Calculated properties

We ran TM on substitutional Pb on the Sb site (PbSb) in CaFe4Sb12 skutterudite (substituted fraction x = 1/24) and found that its density of states N(E) averaged over approximately E_F ± 0.4 eV is 0.596 states/eV per atom, its degree of spin polarisation around E_F is -56.00 %, its net spin magnetization integrated over the cell is 4.758 μB and its largest local magnetic moment (spin contribution) is 0.806 μB.
We ran DFT-LDA on substitutional Zr on the Sc site (ZrSc) (next to 1 Co and 7 Ir) in trigonal Co1 Ir2 Sc3 (P-3m1, #164) (x_Zr = 16.7%) and found that its density of states N(E) averaged over approximately E_F ± 0.4 eV is 0.518 states/eV per atom, its net spin magnetization integrated over the cell is 0.973 μB and its largest local magnetic moment (spin contribution) is 0.556 μB.
When substitutional Al on the In site (AlIn) (site 1 of 2) in tetragonal In3 Sc12 Ti1 (P4/mmm, #123) (substituted fraction x = 1/6) is calculated with DFT (PBEsol), the density of states N(E) averaged over approximately E_F ± 0.4 eV is 1.372 states/eV per atom.
When a neutral B-on-Cl antisite (BCl) (4-fold site) in monoclinic B1 Br1 Cl4 Sc4 (C2/m, #12) (supercell size: 30 atoms) is calculated with r2SCAN meta-GGA, the density of states N(E) averaged over approximately E_F ± 0.4 eV is 0.307 states/eV per atom.
We ran r2SCAN meta-GGA on a neutral Pt monovacancy (VPt) in monoclinic Pt1 Si4 Ti3 (Pm, #6) (supercell size: 32 atoms) and found that its density of states N(E) averaged over approximately E_F ± 0.4 eV is 0.546 states/eV per atom.
When Nb substituting for Hf (site 2 of 3) in Hf3S4Te2 (P3m1) (1 in 12) is calculated with rVV10, the density of states N(E) averaged over approximately E_F ± 0.4 eV is 0.318 states/eV per atom.
When substitutional Hf on the Ti site (HfTi) in tetragonal Mo5 Nb2 Ti1 (I4/mmm, #139) (substituted fraction x = 1/4) is calculated with r2SCAN meta-GGA, the density of states N(E) averaged over approximately E_F ± 0.4 eV is 0.759 states/eV per atom.
When monoclinic Hf3 Pt1 S4 Te4 (P2/m, #10) is calculated with rVV10, the density of states N(E) averaged over approximately E_F ± 0.4 eV is 0.319 states/eV per atom.